{"formula": "reaction AlCpI2* → AlCpI* + I* on Al/Cu-terminated θ-CuAl2(101)", "xc": "harmonic transition-state theory on optB88-vdW//rev-vdW-DF2", "remark": "the same calculation in rev-vdW-DF2 missed its lab check on barriers; a lower minimum than the products' lies just after the saddle", "log10 of the backward rate constant in s⁻¹ (300 °C, per site at unit coverages)": 13.0}
{"formula": "F migration toward the surface in the Si/Ti-terminated C54-TiSi2(131) slab", "case": "axes a < b < c, 1.4 F atoms/nm², from its most stable site 2.15 to 4.3 Å deep to that up to 2.15 Å deep", "xc": "rev-vdW-DF2", "remark": "not checked against measurements; metastable, as a structure with a displaced host atom lies lower; only for the fall into a nearer minimum, so the whole way out may be far slower; the saddle leads to a state with a displaced host atom", "rate prefactor (300 °C) [s⁻¹]": 4.8e+12}
{"formula": "reaction 2 Ni(dmap)2(g) + SiH3CH3(g) → Ni2Si(s) + 2 Hdmap(g) + 2 CH3N(CH3)CH2C(CH3)O(g) + 3/2 H2(g) + CH3(g)", "case": "Hdmap: 1-dimethylamino-2-propanol, dmap: 1-dimethylamino-2-propoxide", "xc": "ωB97M-V with measured sublimation enthalpies and rev-vdW-DF2's formation energy of the solid", "remark": "this method missed its lab check", "reaction enthalpy at 298 K [eV]": 0.15}
{"formula": "CaO", "sg": "Fm-3m", "case": "in tension along [111], other stresses relaxed", "xc": "r²SCAN", "transverse strain (perpendicular to the load and to [1-10], at 15% tensile strain) [%]": -1.8, "transverse strain (perpendicular to the load and to [1-10], at 17.5% tensile strain) [%]": -1.9}
{"formula": "polar Pca2₁ phase of Hf0.5Zr0.5O2 with 6.25 cat.% K and compensating vacancies on 4.69% of O sites", "case": "stress-free, one quasi-random Hf15Zr15K2O61 cell", "xc": "r2SCAN+rVV10", "remark": "a more distorted form of the stress-free polar phase is lower", "effective coordination number of K": 6.3, "mean bond length of K [Å]": 2.601, "effective coordination number of Hf": 6.6, "mean bond length of Hf [Å]": 2.125, "effective coordination number of Zr": 6.3, "mean bond length of Zr [Å]": 2.131}
{"formula": "w-AlN with 6.25% Si and 2.08% compensating vacancies on the cation sublattice", "case": "(0001) film at +1% biaxial strain, one quasi-random Al44Si3N48 cell, uniform polarization reversal through the layered hexagonal structure", "xc": "r2SCAN+rVV10", "remark": "not checked against measurements", "switching barrier [meV per formula unit]": 337.2, "energy of the reversed state relative to the start, with the dopants left in place [meV per formula unit]": -0.3, "spontaneous polarization (half the charge switched along c) [μC/cm²]": 132.0}
{"formula": "amorphous HfO2 on amorphous InGaZn4O7", "case": "model's 21 O atoms bonded to four Hf in the amorphous HfO2 in a stack", "xc": "PBEsol on HSE06 geometries", "remark": "atoms' shifts narrowly missed their lab check; one small model of the interface", "mean initial-state O 1s binding-energy shift (relative to the mean line inside the amorphous HfO2) [eV]": 0.14, "lowest initial-state O 1s binding-energy shift (relative to the mean line inside the amorphous HfO2) [eV]": -0.43, "highest initial-state O 1s binding-energy shift (relative to the mean line inside the amorphous HfO2) [eV]": 0.51}
{"formula": "amorphous multicomponent oxide with In, Ga and Zn cations in a mole ratio of 10:1:1", "case": "In atom (bonded to 5 O; 2.49 Å from the defect) at an O vacancy holding two H (charge 0; as two H on metals; the missing O was bonded to 3 In and 1 Ga; nearest metals Ga at 1.8 Å, In at 2.3 Å, In at 2.4 Å, In at 2.5 Å and In at 3.6 Å)", "xc": "r²SCAN", "remark": "not checked against measurements; a learned potential made the glass; includes a lasting rearrangement of the glass; with the core hole its sign may differ", "initial-state In 1s binding-energy shift (relative to its element's mean in the defect-free film) [eV]": 0.24, "initial-state In 1s binding-energy shift (relative to the same atom without the defect) [eV]": 0.01}
{"formula": "bare In0.5Ga0.5As(110) surface", "case": "surface Ga atom (bonded to 3 As, and to O of the adsorbate; 0.6 Å below the adsorbate-free surface's top heavy atom) beside intact adsorbed H2O, coverage 0.69 per nm²", "xc": "r2SCAN ΔSCF on r2SCAN+rVV10 geometries", "remark": "its lab check passed, but had no case like this; the alloy is an ordered stand-in", "core-level Ga 2p3/2 binding-energy shift (relative to the substrate's own line) [eV]": 0.17, "initial-state part of the Ga 2p3/2 shift (relative to the substrate's own line) [eV]": -0.15, "final-state (screening) part of the Ga 2p3/2 shift (relative to the substrate's own line) [eV]": 0.32}
{"formula": "alpha-Al2O3", "case": "Mn_Al defect, charge -1, spin 5/2, about C3 symmetry, nucleus: Al with 6 O at 1.85 to 1.99 Å, 3.41 Å from the atom with the most spin, mean of 3 alike", "xc": "r2SCAN on HSE06 geometries", "remark": "the isotropic part lacks core polarization", "isotropic ²⁷Al hyperfine coupling a [MHz]": 1.77, "axial ²⁷Al hyperfine coupling b (A∥ = a + 2b) [MHz]": 0.57}
{"formula": "amorphous multicomponent oxide with In, Ga and Zn cations in a mole ratio of 2:1:1", "case": "H atom (neighbours In at 1.75 Å (which has 5 O), In at 2.08 Å (5 O); nearest O at 2.25 and 2.56 Å) at interstitial H (charge -1; as H on metal; nearest metals In at 1.8 Å, In at 2.1 Å, In at 2.8 Å, Ga at 3.1 Å and In at 3.2 Å)", "xc": "LAK on r2SCAN geometries", "remark": "such values missed their lab check, which had only other elements; a learned potential made the glass; usually not the lowest form at this charge", "quadrupole coupling C_Q of ²H [MHz]": 0.067, "field-gradient asymmetry η": 0.24}
{"formula": "reaction Ni(CH2CHCH2)(Cp)* + H* → Ni(Cp)* + CH3CHCH2* on Al-terminated NiAl(100)", "xc": "optB88-vdW//rev-vdW-DF2", "remark": "this method puts whole depositions too far uphill", "reaction energy (each species adsorbed separately) [eV]": -0.91}
{"formula": "amorphous indium gallium oxide with an atomic In:Ga ratio of 1:1", "case": "O atom (bonded to 2 In and 2 Ga at 1.87 to 2.56 Å), defect-free, quenched sample 5", "xc": "HSE06 on r2SCAN geometries", "remark": "such values missed their lab check; a learned potential made the glass; the sign means little, as η is near 1", "quadrupole coupling C_Q of ¹⁷O [MHz]": -3.13}
{"formula": "zinc-blende Si0.5Ge0.5", "case": "Co_i defect, an ordered alloy, charge 0, spin 3/2, about Td symmetry, nucleus: Si with 4 Ge at 2.40 Å, 7.21 Å from the atom with the most spin, mean of 4 alike", "xc": "PBEsol on HSE06 geometries", "remark": "not a gapped ground state in this method", "net spin on the atom (in its Voronoi cell) [electrons]": 0.003}
{"formula": "amorphous multicomponent oxide with In, Ga and Zn cations in a mole ratio of 3:2:1", "case": "O atom (bonded to 2 Ga and 1 Zn; 3.82 Å from the defect) at an O vacancy (charge 0; the missing O was bonded to 3 In and 1 Zn; nearest metals In at 1.9 Å, Zn at 1.9 Å, In at 2.1 Å, In at 3.2 Å and Zn at 3.5 Å)", "xc": "HSE06 on r2SCAN geometries", "remark": "such values missed their lab check; a learned potential made the glass; it may ionize in a larger cell", "quadrupole coupling C_Q of ¹⁷O [MHz]": 5.19}
{"formula": "entrance-channel complex of the gas-phase WOCl3F + HF → WOCl2F2 + HCl protolysis", "case": "singlet", "xc": "PBE0-D3(BJ)//ωB97X-D3(BJ)", "remark": "not checked against measurements", "enthalpy at 298 K relative to the separated reactants [kJ/mol]": -26.0}
{"formula": "Pd2Si", "sg": "P-62m", "case": "V_Pd–C complex, the lowest of the inequivalent Pd sites, C next to 2 Si and 2 Pd", "xc": "RPBE on rescaled r2SCAN geometries", "remark": "not checked against measurements", "binding energy of interstitial C to the vacancy (positive if they attract, without zero-point energy) [eV]": 0.23, "binding energy of interstitial C to the vacancy (positive if they attract, with zero-point energy from r2SCAN) [eV]": 0.23}
{"formula": "polar Pca2₁ phase of Hf0.75Zr0.25O2 with 3.12 cat.% Mg and compensating vacancies on 1.56% of O sites", "case": "stress-free, one quasi-random Hf23Zr8MgO63 cell", "xc": "PBEsol", "mean static permittivity (at fixed strain)": 23.0, "static permittivity along the long axis a (at fixed strain)": 20.4, "static permittivity along b (at fixed strain)": 24.9, "static permittivity along the polar axis c (at fixed strain)": 23.9}
{"formula": "2H-MoS2", "case": "Re_Mo defect, net spin 0 μB at charge +1 and 1 μB at charge 0", "xc": "HSE06", "remark": "probably too deep", "transition level above valence band (+1/0) [eV]": 0.97, "transition level below conduction band (+1/0) [eV]": 0.37}
{"formula": "oxygen-deficient ferroelectric o-phase Hf0.5Zr0.5O2 (Pca2_1), uncompensated, O-site vacancy fraction 3.12%", "case": "(001) film at -2% biaxial strain, one quasi-random Hf16Zr16O62 cell, uniform polarization reversal with the polar and spacer layers swapping roles", "xc": "PBEsol", "remark": "not checked against measurements", "energy of the reversed state relative to the start, with the dopants left in place [meV per formula unit]": 10.5, "spontaneous polarization (half the charge switched along c) [μC/cm²]": 61.3}
{"formula": "cleavage of the Si–N bond in the silicon nitride model cluster Si(NH2)2(OH)-NH2 by aqueous HF2⁻ in the presence of NH4⁺", "case": "3 further explicit waters, etchant at 1 mol/L, its parts already together, associative path", "xc": "LC-ωPBE-D3(BJ)/SMD//B3LYP-D4", "remark": "this method missed its lab check; the change with temperature is unreliable; ωB97M-V's Si-N barriers are far below those from measured etch rates", "log10 of the Eyring rate per bond in s⁻¹ (80 °C, 1 mol/L of preassociated etchant)": 8.2}
{"formula": "bcc W Σ3(111)[1-10] symmetric tilt grain boundary with interstitial P", "case": "one P atom per 0.17 nm² of boundary, pulled along its normal at 0 K with the lateral lattice held, 30-site bicrystal 4.5 Å across at its narrowest with boundaries 14 Å apart", "xc": "r²SCAN", "remark": "not checked against measurements; less sure, as a step didn't converge; a rearranged structure's, as it gave way in part first, so it may depend much on the loading steps; usually a few % past an instability", "ideal tensile strength (the highest normal stress) [GPa]": 30.7}
{"formula": "amorphous In-Ga oxide (In:Ga = 1:2)", "case": "O atom (bonded to 2 In and 2 Ga at 1.85 to 2.40 Å), defect-free, quenched sample 8", "xc": "HSE06 on r2SCAN geometries", "remark": "such values missed their lab check; a learned potential made the glass; the sign means little, as η is near 1", "quadrupole coupling C_Q of ¹⁷O [MHz]": -4.24}
{"formula": "reaction Ni(tmeda)Cl2* → NiCl2* + tmeda* on Ni/Si-terminated NiSi(111) precovered with 2.6 N(CH3)2 per nm²", "case": "1.54 nm² cell, tmeda: tetramethylethylenediamine", "xc": "harmonic transition-state theory on RPBE//rev-vdW-DF2", "remark": "an adsorbed state may be short-lived; the path may rise further; only an estimate, as no saddle converged; may be too fast, as any rise to the separated fragments isn't counted; may be bound too weakly, as this method favours another spin; the reactant is unbound in this method, so this means little", "log10 of the forward rate constant in s⁻¹ (200 °C)": 3.1, "log10 of the forward rate constant in s⁻¹ (300 °C)": 4.7, "log10 of the forward rate constant in s⁻¹ (400 °C)": 5.8}
{"formula": "adsorbate-free cubic-phase TaN(100) with structural distortion", "case": "C atom (bonded to H and 2 C, and to Ta of the surface; one of 2 alike) of intact adsorbed thiophene, coverage 0.65 per nm²", "xc": "RPBE ΔSCF on r2SCAN+rVV10 geometries", "remark": "not checked against measurements; the thin slab distorts; the surface is metastable, as it has a lower form; the slab is probably too thin, so it may be 0.4 eV off", "core-level C 1s binding-energy shift (relative to C bonded to H and 2 C in gaseous thiophene, after adding the adsorbate-free surface's work function) [eV]": -2.44}
{"formula": "elementary step SiCl4* → SiCl3* + Cl* on the Si termination of Mo3Si(110) at 8.9 nm⁻² O precoverage", "case": "1.35 nm² cell", "xc": "rev-vdW-DF2", "remark": "this method missed its lab check on clean surfaces' barriers; the layer has a lower arrangement that the search missed; the layer rearranges into a higher form than its reference, and a lower one may exist; the clean surface's value is doubtful", "energy of the transition state less that on the clean surface, both relative to the gas [eV]": 0.96}
{"formula": "H interstitial near the SiO2/4H-SiC(11-20) interface", "case": "2.2 Å into the amorphous SiO2 from interface 1, bonded to 1 O at charge +1, bonded to 1 O at charge -1, Fermi level at the VBM of 4H-SiC, against H2 molecules", "xc": "HISS", "remark": "one site in one model; the H stays a proton, with its electrons on the stack's own atoms; its depth differs with its charge; not checked against measurements", "formation energy (charge -1) [eV]": 2.03}
{"formula": "wurtzite GaN", "sg": "P63mc", "case": "Mo_i defect, charge +3, spin 3/2, about Cs symmetry, nucleus: Ga with 4 N at 1.82 to 2.21 Å, 1 Mo at 2.48 Å and 1 Ga at 2.62 Å, 2.48 Å from the atom with the most spin", "xc": "PBEsol on HSE06 geometries", "quadrupole coupling eQVzz/h of ⁶⁹Ga [MHz]": -58.3, "net spin on the atom (in its Voronoi cell) [electrons]": 0.054}
{"formula": "aqueous-phase reaction between HBr and AlCl2(PH2)(H2O) forming PH3 and AlBrCl2(H2O)", "case": "undissociated molecules at 1 mol/L in pure water, no explicit solvent", "xc": "ωB97M-V/SMD//B3LYP-D4", "remark": "checked against only a few measurements", "Gibbs energy of reaction at 25 °C [kJ/mol]": -115.5, "electronic energy of reaction [kJ/mol]": -115.9}
{"formula": "hydroxylated wurtzite ZnO(0001), with 5.6 bridging OH per nm²", "case": "recoil ejection of Zn from the surface, kick along the outward normal to the Zn atom, which has 4 Zn-O bonds to the surface and lies 2.37 Å below the highest atom, 1.08 nm² cell at 0 K", "xc": "r2SCAN molecular dynamics", "remark": "not checked against measurements; may be off, as the trajectory didn't conserve energy well; it passes close to another atom", "threshold recoil energy (at which the Zn leaves as Zn(OH)) [eV]": 12.0}
{"formula": "zinc-blende GaP", "sg": "F-43m", "case": "N on P's site next to a vacancy of P, charge -1, C1 symmetry, local vibrational mode: the highest of 3", "xc": "r²SCAN", "share of the mode's kinetic energy (on the defect's N)": 0.92, "share of the mode's kinetic energy (on a Ga 2.04 Å from the defect's N)": 0.02, "angle of the motion from a ⟨110⟩ direction (for the defect's N) [degrees]": 16}
{"formula": "MgO", "sg": "Fm-3m", "case": "Pb_Mg defect, net spin 1 μB at charge +1 and 0 μB at charge 0", "xc": "HSE06", "remark": "such values missed their lab check", "emission width at 0 K (electron capture at charge +1) [eV]": 0.76, "emission width at 0 K (hole capture at charge 0) [eV]": 0.70}